DFT results

r2SCAN+D3(BJ)-ATM run on LiVSe3 (Cm, no. 8) (remark: doubtful) finished: static relative permittivity = 10
PET-OMat-S (machine-learned potential) run on TiRhPtAl (I-4m2, no. 119) finished: bulk elastic modulus = 187 GPa